1. gas-phase dissociative electron attachment e⁻ + AlH2(tBu) → AlH(tBu) + H⁻: ωB97M-V//ωB97X-D3(BJ) (remark: not checked against measurements) thermodynamic threshold energy at 0 K 2.85 eV
2. isolated neutral Te–Hg atom pair, most stable electronic state found within the spin-unrestricted approach: scalar-relativistic r2SCAN net unpaired electron count at an internuclear distance of 1.6 Å 0.00, net unpaired electron count at an internuclear distance of 1.8 Å 0.00, net unpaired electron count at an internuclear distance of 2 Å 0.00, net unpaired electron count at an internuclear distance of 2.2 Å 0.00, net unpaired electron count at an internuclear distance of 2.4 Å 0.00, net unpaired electron count at an internuclear distance of 2.6 Å 2